* Hf3TaCN3 (P4/mmm): PBEsol heat of formation -1.6 eV/atom
* trigonal LaY2Cd3 (P-3m1, trigonal): LDA (remark: doubtful: it includes the strain energy of another functional's geometry) heat of formation -0.3 eV/atom
* orthorhombic Hf2Sn (Cmmm, orthorhombic): r2SCAN+rVV10 heat of formation -0.4 eV/atom
* monoclinic ordered BeZn1.5Cd0.5SeTe2 (C2, monoclinic): vdW-DF2 heat of formation -0.5 eV/atom
* orthorhombic BaTi2O5 (Pmmn, orthorhombic): BEEF-vdW heat of formation -3.2 eV/atom
* monoclinic Tl2AsPF8 (C2, monoclinic): PET-MAD-S 1.6 (machine-learned potential) heat of formation -2.2 eV/atom
* monoclinic ordered Al0.5In0.5P0.5Sb0.5 (Cm, monoclinic): r2SCAN+SOC heat of formation -0.4 eV/atom
* monoclinic Au2HgSiS3Se (Cm, monoclinic): MACE-MPA-0 (machine-learned potential) heat of formation -0.2 eV/atom
* tetragonal SrNb2Ir2 (I4/mmm, tetragonal): HSE06 heat of formation -0.5 eV/atom
* monoclinic K2WO2F4 (C2/m, monoclinic): r2SCAN+D3(BJ) heat of formation -2.8 eV/atom
* Nb5Au (P4/mmm): PET-OMat-S (machine-learned potential) heat of formation 0.0 eV/atom
* tetragonal LaTiPd2 (P4/mmm, tetragonal): BEEF-vdW heat of formation -0.5 eV/atom
* Zr2InN (R-3m): MACE-MPA-0 (machine-learned potential) heat of formation -1.1 eV/atom
* cubic HgInI (F-43m, cubic): LDA heat of formation -0.3 eV/atom
* orthorhombic Cs2HgCl (Cmcm, orthorhombic): BEEF-vdW heat of formation -1.1 eV/atom
* HfZrTi2N4 (Pmm2): r2SCAN heat of formation -1.8 eV/atom